ωB97M-V/SMD//B3LYP-D4 gives the second intermediate in the aqueous cleavage of the Si-H bond of Si(OSiH3)2(SiH3)-H (a cluster model of silicon's native oxide) by HF2⁻ (3 further explicit waters, etchant at 1 mol/L, associative path; at this point: adduct) a Si-H Wiberg bond order (bond to the leaving group) of 0.85, an intrinsic atomic orbital charge on the central Si of 1.25 e, an intrinsic atomic orbital charge on the leaving H of -0.21 e and a Si-F Wiberg bond order (new bond) of 0.38.

ωB97M-V/SMD//B3LYP-D4 gives the second transition state in the aqueous oxidation of the Si-H bond of Si(BH3⁻)(SiH3)(OH)-H (a cluster model of silicon with boron) by HO2⁻ (3 further explicit waters, etchant at 1 mol/L, multistep oxidation; at this point: H-O forms, Si-H breaks, O-O breaks and H transfer) (remark: continuum solvation is poor at so high a charge) a Si-H Wiberg bond order (bond to the leaving group) of 0.57, an intrinsic atomic orbital charge on the central Si of 0.97 e and an intrinsic atomic orbital charge on the leaving H of -0.23 e.

ωB97M-V/SMD//B3LYP-D4 predicts that the first transition state in the aqueous cleavage of the Si-H bond of Si-H at a corner of a ten-atom cage cut from silicon and capped with H, as on a (111) face (a cluster model of silicon) by water (3 further explicit waters, in pure water, associative path; at this point: Si-O forms and 2 H transfers) has a Si-H Wiberg bond order (bond to the leaving group) of 0.89, an intrinsic atomic orbital charge on the central Si of 0.41 e, an intrinsic atomic orbital charge on the leaving H of -0.15 e and a Si-O Wiberg bond order (forming bond) of 0.38.

ωB97M-V/SMD//B3LYP-D4 gives the second intermediate in the aqueous oxidation of the Si-H bond of Si(OH)F2-H by peracetic acid (3 further explicit waters, etchant at 1 mol/L, multistep oxidation; at this point: adduct) a Si-H Wiberg bond order (bond to the leaving group) of 0.83, an intrinsic atomic orbital charge on the central Si of 1.74 e and an intrinsic atomic orbital charge on the leaving H of -0.24 e.